Calculated properties

[HSE06] D019 Mn₃Ga, Na on the Mn site (NaMn), 1 of 18 replaced (remark: not the ground state): DOS within ~0.4 eV of EF = 0.390 states/eV per atom, spin polarization near the Fermi level = -36.84 %, total spin magnetic moment of the cell = 73.23 μB, largest single-site spin moment (m_max) = 4.439 μB
[vdW-DF-C09] Al₃PO₇ (R3m, rhombohedral), neutral vacancy on the Al sublattice (VAl), relative to the pure elements, supercell of 33 atoms: formation enthalpy = 12.82 eV
[HISS] RuRhNi₂Al₄ intermetallic (P4/mmm, tetragonal), Ag on the Ru site (AgRu), 1 of 4 replaced: DOS within ~0.4 eV of EF = 0.295 states/eV per atom
[optB88-vdW] VMnFeAl (F-43m): DOS within ~0.4 eV of EF = 0.809 states/eV per atom, spin polarization near the Fermi level = -55.63 %, largest single-site spin moment (m_max) = 0.791 μB
[vdW-DF-cx] CaMgGa₂ intermetallic (P4/mmm, tetragonal), Al on the Mg site (AlMg), 1 of 8 replaced: DOS within ~0.4 eV of EF = 0.344 states/eV per atom
[r2SCAN+rVV10] cobalt pyrovanadate (Co₂V₂O₇) (C2/m, monoclinic): largest single-site spin moment (m_max) = 2.632 μB
[PBEsol] Ag₉ZnIn₂ intermetallic (P4/mmm, tetragonal), neutral Ag self-interstitial (Agᵢ), relative to the pure elements, supercell of 24 atoms: formation enthalpy = 3.26 eV
[r2SCAN+rVV10] rhombohedral Ba₂BiTaO₆, Te on the Bi site (TeBi), 1 of 4 replaced: total spin magnetic moment of the cell = 1 μB, largest single-site spin moment (m_max) = 0.136 μB
[r2SCAN] IrCo₄ intermetallic (I4/m, tetragonal), (101) facet, 8.9 Å thin film: electron work function = 4.53 eV
[PBEsol] TlSnBr₃ (thallium tin bromide) (R3c, rhombohedral): lattice parameter a = 7.932 Å, unit cell dimension c = 19.91 Å
[r2SCAN] NiAl₅ intermetallic (P-3m1, trigonal): lattice parameter a = 2.799 Å, unit cell dimension c = 12.99 Å, calculated density = 3.646 g/cm^3, average nearest-neighbor distance ⟨dNN⟩ = 2.629 Å, minimum atomic pair distance r_min = 2.458 Å
[HSE12s] ZrCu₂Sn intermetallic (P6₃/mmc, hexagonal), (10-10) facet, 7.4 Å thin film: electron work function = 3.33 eV